First-principles data

Ge2Si3C2 in Cm, monoclinic, neutral C-on-Ge antisite defect (CGe) (site 1 of 4), 42-atom cell by r²SCAN → mean outward shift of the defect site's first shell of neighbours -0.364 Å, largest shift of a host atom 0.386 Å
D1a MoNi4, (100)-oriented surface, 8.5 Å film by SevenNet-l3i5 (machine-learned potential) → surface energy 2.55 J/m2
AgBiF4 in P4/mmm, tetragonal, (101)-oriented surface, 9.8 Å film by HSE06 → surface energy 0.24 J/m2
Pb4CdS5 in I4/m, tetragonal, (100)-oriented surface, 9.2 Å film by MS-PBEl → electron affinity 3.15 eV
InSiTe3 in C2/m, monoclinic, free-standing 2D crystal, 1 layer by r2SCAN+D3(BJ)+SOC (remark: doubtful: it includes the strain energy of another functional's geometry) → energy of formation -0.22 eV/atom
Pt6AlGa in I-42m by HSE06 → density of states within about 0.4 eV of the Fermi level 0.383 states/eV per atom
SrRuIrSi2 in I-4m2, (100) surface, 6.2 Å film by HSEsol → computed band gap 0.00 eV
orthorhombic CuGeO3 in Pmma, orthorhombic by LDA → net moment 0.09 μB/atom
Ba2TaS2Se2 in I4/mmm, tetragonal, (100)-oriented surface, 7.2 Å film by rev-vdW-DF2 → work function 3.34 eV
ReSTe in P-1, sheet, 2 layers by HSE06+D3 → ionization energy 5.45 eV
wurtz-stannite Ag2HgGeS4 in Pmn2_1, orthorhombic by WC (remark: doubtful: it includes the strain energy of another functional's geometry) → energy of formation -0.22 eV/atom
Fe11Si5 in Pm-3m, Ru substituting for Fe (next to 3 Fe and 5 Si), 1 in 22 by PBEsol → density of states within about 0.4 eV of the Fermi level 0.766 states/eV per atom, spin polarisation near the Fermi level 37.14 %, net spin moment of the cell 24.38 μB, largest spin moment on one atom 2.569 μB
RaF2 in Fm-3m, cubic, (110)-oriented surface, 9.0 Å film by HISS → ionization energy 8.38 eV
FeCo3Pd2 in P-3m1, trigonal, (10-10)-oriented surface, 9.0 Å film by HSEsol → work function 4.62 eV
CoPtPdNi in I-4m2, tetragonal, neutral Ni-on-Pt antisite defect (NiPt), 32-atom cell by PBEsol → density of states within about 0.4 eV of the Fermi level 1.342 states/eV per atom, spin polarisation near the Fermi level -53.12 %, net spin moment of the cell 26.3 μB, largest spin moment on one atom 1.944 μB
Zr2Ti2CrN5 in I4/mmm, tetragonal, neutral missing Cr atom (VCr), 50-atom cell, from the pure elements by PBEsol → defect formation energy -0.24 eV
Bi2Si3O9 in P6_3/m, hexagonal, Si-site W (WSi), 1 in 6 by OFR2 (remark: doubtful: it includes the strain energy of another functional's geometry) → substitution energy 4.71 eV
TiW2Mn in P4/nmm, tetragonal by PBEsol → volume 14.3 Å³/atom
AuBi2F12 in P-1 by SCAN+rVV10 (remark: doubtful: it includes the strain energy of another functional's geometry) → energy of formation -1.75 eV/atom
Zr4NS in I4_1md, tetragonal by r²SCAN → lattice constant a 7.977 Å, lattice constant c 7.009 Å, density 6.121 g/cm³, mean distance to the nearest neighbour 2.304 Å, shortest distance between two atoms 2.275 Å
Rh2Ni3 in R-3m, rhombohedral, (10-11)-oriented surface, 4.5 Å film by r²SCAN (remark: doubtful) → net moment 1.00 μB/atom
AuCuInSn3 in P3m1, trigonal, neutral missing Cu atom (VCu) (next to 2 In and 6 Sn), 36-atom cell by r2SCAN-L → density of states within about 0.4 eV of the Fermi level 0.420 states/eV per atom
Po in Pm-3m, (311) surface, 11.9 Å film by PBEsol → density of states within about 0.2 eV of the Fermi level 0.517 states/eV per atom
pyrochlore La2Sn2O7, Sn-site Nb (NbSn), 1 in 8 by PBEsol (remark: doubtful) → substitution energy -2.23 eV